First-principles data

Formula, Space group, Method, Calculated absorption onset relative to the band gap [eV], Lowest photon energy with direct absorption coefficient α_dir ≥ 10 μm⁻¹ [eV], α_direct at λ = 589 nm [per μm], Ideal PCE at 0.5 μm absorber thickness (direct transitions only) [%]
LiTaS3, "C2/m, monoclinic", r2SCAN shifted to the HSE06 gap, 0.09, 1.98, 17, 24.4
Ni5(PO4)4, "P-1, triclinic", r2SCAN+U shifted to the HSE06 gap, 0.01, 1.34, 13, 32.7